{"formula": "triclinic Au4TeSeS6", "sg": "P1", "xc": "PET-OMat-S (machine-learned potential)", "remark": "doubtful: it relaxed to a cell whose proportions differ from the given one's by over 8%", "shear modulus (Hill average) [GPa]": 6.82, "Young's modulus (Hill average) [GPa]": 16.66, "Poisson's ratio (Hill average)": 0.223, "longitudinal speed of sound in a polycrystal [km/s]": 1.788, "transverse speed of sound in a polycrystal [km/s]": 1.068, "elastic Debye temperature [K]": 116.6}